1. SiC [P63mc], Si vacancy at the Si core of the basal 90° Shockley partial, 4H polytype, Burgers vector 1/3⟨1-100⟩, line along ⟨11-20⟩, glide plane (0001), core structure: glide set, with the double-period reconstruction, one defect per 12.3 Å of line: DFT (r2SCAN) (remark: not checked against measurements; a neighbour fills the vacancy at the core or in the bulk) (+2/+1) transition level above the bulk valence band maximum for the defect at the dislocation core 0.78 eV, (+1/0) transition level above the bulk valence band maximum for the defect at the dislocation core 1.20 eV, (0/-1) transition level above the bulk valence band maximum for the defect at the dislocation core 1.56 eV, (-1/-2) transition level above the bulk valence band maximum for the defect at the dislocation core 2.07 eV, ε(+2/+1) − E_VBM in the bulk 0.93 eV, ε(+1/-1) − E_VBM in the bulk 1.42 eV
2. Si [Fd-3m], Sb on Si's site at the Lomer edge dislocation, Burgers vector 1/2⟨110⟩, line along ⟨110⟩, glide plane (001), core structure: 5/7 ring, one defect per 15.4 Å of line: DFT (r2SCAN) (remark: not checked against measurements; the crystal between the cell's cores is strongly sheared) (+1/0) transition level above the bulk valence band maximum for the defect at the dislocation core 0.47 eV
3. hexagonal AlN [P6₃mc], gallium on the aluminum sublattice at a threading mixed dislocation with b = 1/3⟨11-23⟩, Burgers vector 1/3⟨11-23⟩, line along [0001], glide plane (1-100), lowest core structure found, one defect per 10.0 Å of line: DFT (r2SCAN) (remark: not checked against measurements) (0/-2) transition level above the bulk valence band maximum for the defect at the dislocation core 2.85 eV
4. cubic GaAs [F-43m], Si_As at the Ga core of the 30° Shockley partial dislocation, Burgers vector 1/6⟨112⟩, line along ⟨110⟩, glide plane (111), core structure: glide set, with its core atoms paired along the line, one defect per 16.0 Å of line: DFT (r2SCAN) (remark: not checked against measurements; includes the potential of a charged line, which depends on the cell) (+1/-1) transition level above the bulk valence band maximum for the defect at the dislocation core 0.44 eV
5. hexagonal GaN [P6₃mc], chromium on the gallium sublattice at a threading mixed dislocation with b = 1/3⟨11-23⟩, Burgers vector 1/3⟨11-23⟩, line along [0001], glide plane (1-100), lowest core structure found, one defect per 10.4 Å of line: DFT (r2SCAN) (remark: not checked against measurements) (+3/+2) transition level above the bulk valence band maximum for the defect at the dislocation core 0.96 eV, (+2/+1) transition level above the bulk valence band maximum for the defect at the dislocation core 1.29 eV, (+1/0) transition level above the bulk valence band maximum for the defect at the dislocation core 1.30 eV, ε(+1/0) − E_VBM in the bulk 1.82 eV
6. Ge [Fd-3m], Ge vacancy at the 30° Shockley partial, Burgers vector 1/6⟨112⟩, line along ⟨110⟩, glide plane (111), core structure: glide set, with its core atoms paired along the line, one defect per 16.1 Å of line: DFT (r2SCAN) (remark: not checked against measurements) (0/-1) transition level above the bulk valence band maximum for the defect at the dislocation core 0.15 eV, ε(0/-1) − E_VBM in the bulk 0.12 eV, ε(-1/-2) − E_VBM in the bulk 0.20 eV
7. cubic InP [F-43m], C_In at the P core of the 30° Shockley partial dislocation, Burgers vector 1/6⟨112⟩, line along ⟨110⟩, glide plane (111), core structure: glide set, with its core atoms paired along the line, one defect per 16.7 Å of line: DFT (r2SCAN) (remark: not checked against measurements) (0/-1) transition level above the bulk valence band maximum for the defect at the dislocation core 0.69 eV, ε(+1/0) − E_VBM in the bulk 0.73 eV
8. cubic C [Fd-3m], substitutional Sn on the C site at a perfect 60° dislocation, Burgers vector 1/2⟨110⟩, line along ⟨110⟩, glide plane (111), core structure: glide set, with a 5/7 ring and its core atoms paired along the line, one defect per 10.1 Å of line: DFT (r2SCAN) (remark: not checked against measurements) (0/-1) transition level above the bulk valence band maximum for the defect at the dislocation core 2.39 eV